First-principles data

With PBEsol, we obtain for tetragonal CdCaTe2 in P4/mmm a Debye temperature (elastic) of 204.3 K.
Calculations on AuSn in I4/mmm with HSE06 yield an average DOS within approximately ±0.2 eV of the Fermi level of 0.408 states/eV per atom.
Calculations on cubic MgSn in Pm-3m with PBEsol yield an average DOS within approximately ±0.2 eV of the Fermi level of 0.480 states/eV per atom, a ħω_p (directional average) of 10.36 eV and a ρ0λ averaged over transport directions of 6.787 10⁻¹⁶ Ω m².
With PBEsol, we obtain for tetragonal TiMoCu6 in P4/mmm an average volume per atom of 12.7 A^3/atom.
With PBEsol, we obtain for rhombohedral SrPtAl2 in R-3m a calculated Eg of 0.00 eV.
With rSCAN, we obtain for tetragonal Cs3Au2I in P4/mmm (remark: doubtful: it includes the strain energy of another functional's geometry) an E_f of -0.82 eV per atom.
With PBEsol, we obtain for rhombohedral Be3Cd2Zn2Te7 in R3m (remark: without LO-TO splitting) a highest Γ-point phonon frequency of 480 cm^-1.
Calculations on tetragonal BeHg3S4 in I-42m (+1% biaxial strain in the (001) plane) with HISS yield a wavenumber of the lowest-lying optical phonon at the Brillouin zone centre (negative if imaginary) of 38.01 cm^-1.
With r2SCAN, we obtain for tetragonal Ti3Mn2Pd in P4/mmm an average volume per atom of 13.8 A^3/atom.
With EAM (force field), we obtain for tetragonal Ta8Al in I4/mmm (-0.5% biaxial strain in the (001) plane) an average volume per atom of 18.0 A^3/atom.
Calculations on tetragonal Sn4CGe3 in P-4m2 with rev-vdW-DF2 yield a wavenumber of the lowest-lying optical phonon at the Brillouin zone centre (negative if imaginary) of 38.33 cm^-1.
With WC, we obtain for half-Heusler ScRhTe a calculated lowest direct band-gap energy E_dir of 0.492 eV.